Simulation summary

1. nickel niobate [P-1, no. 2]: r²SCAN+U magnetisation 0.21 T
2. KV$_{2}$Br$_{6}$ [C2/m, no. 12]: r²SCAN+U+rVV10 magnetisation 0.21 T, spin polarisation at Fermi level 100 %
3. Eu$_{2}$GdUO$_{6}$ [Fm-3m, no. 225]: r²SCAN+U magnetisation 1.55 T
4. GdTaSi [P4/nmm]: DFT-r2SCAN magnetisation 1.42 T, spin polarisation at Fermi level 36 %
5. Rb$_{3}$U$_{2}$Ge$_{2}$O$_{11}$ [P2$_{1}$/c, no. 14]: r²SCAN+U magnetisation 0.036 T
6. Rb$_{3}$NaU$_{3}$Se$_{8}$ [C2/m, no. 12]: r²SCAN+rVV10 magnetisation 0.14 T
7. Ce$_{4}$NpO$_{10}$ [I4/mmm, no. 139]: DFT-r2SCAN magnetisation 0.17 T
8. Rb$_{2}$Np(PO$_{4}$)$_{2}$ [P-3, no. 147]: r²SCAN+U magnetisation 0.15 T
9. Mn(NH$_{2}$SO$_{3}$)$_{2}$·4H$_{2}$O [P2$_{1}$/c, no. 14]: r²SCAN+U+rVV10 magnetisation 0.24 T
10. KBiVCl$_{6}$ [P-31c, no. 163]: r²SCAN+U+rVV10 magnetisation 0.13 T
11. Gd$_{2}$V$_{2}$O$_{7}$ [Fd-3m, no. 227]: r²SCAN+U magnetisation 0.18 T
12. Rb$_{2}$Pa$_{2}$S$_{5}$ [Cmce, no. 64]: r²SCAN+rVV10 magnetisation 0.10 T
13. YZr$_{2}$Zn [P4mm, no. 99]: DFT-r2SCAN magnetisation 0.071 T, spin polarisation at Fermi level 11 %
14. Pd$_{9}$PtAg$_{2}$ [P4/mmm, no. 123]: DFT-r2SCAN magnetisation 0.17 T, spin polarisation at Fermi level -36 %
15. BaSr$_{2}$Zn$_{2}$ [C2/m, no. 12]: DFT-r2SCAN magnetisation 0.013 T
16. Ca$_{5}$In$_{2}$Sb [I4/mcm, no. 140]: DFT-r2SCAN magnetisation 0.027 T, spin polarisation at Fermi level -26 %